DFT results

- W2SnTe4Se2, sheet: LDA (remark: doubtful) electron work function 5.12 eV
- La3PSe2 (Immm), (001) surface, 19.2 Å film: r2SCAN electron work function 2.38 eV
- Y5Au4Al(110) surface (#123), 10.1 Å thick layer: LDA electron work function 3.03 eV
- AuCuSn3 (P-1), (100) surface, 7.7 Å film: r2SCAN electron work function 4.20 eV
- Zr2S3 (R-3), (11-20) surface, 9.2 Å film: r2SCAN+SOC electron work function 4.63 eV
- Sr2PdCuAs4 (Amm2), (010) surface, 11.0 Å film: r2SCAN electron work function 3.72 eV
- Mg4PtPdGe2, (11-20) surface slab, thickness t ≈ 9 Å: PBEsol electron work function 4.14 eV
- PdAu4Ag3, (100) surface slab, ~10 Å slab cut parallel to {110} of the tetragonal parent structure, with Li occupying the outermost Ag sites: HSE06 electron work function 4.19 eV
- TaWS2Se2 (#8), 2D sheet, 1 ML: r2SCAN+D3(BJ) (remark: doubtful) electron work function 5.87 eV
- La3Cu (P4/mmm), (110) surface, 10.3 Å film: r2SCAN electron work function 2.74 eV
- Ca3Ag2(100) surface (#127), 16.0 Å thick layer: HSE12s+SOC electron work function 2.91 eV
- Zr5In3(110) surface (#69), 7.6 Å thick layer: HSE12 electron work function 4.18 eV